Calculated properties

- Ga2GeO5 (No. 2): HSE06 calculated min. direct gap 4.70 eV, calculated band gap with SOC 4.61 eV
- Y6WO12 (R-3): HSE06 calculated min. direct gap 4.63 eV, calculated band gap with SOC 4.47 eV
- lithium strontium iodide (Li2SrI4) (No. 65): HSE06 calculated min. direct gap 4.67 eV, calculated band gap with SOC 4.33 eV
- Ba2MgO3 (C2/c): HSE06 calculated min. direct gap 5.08 eV, calculated band gap with SOC 5.06 eV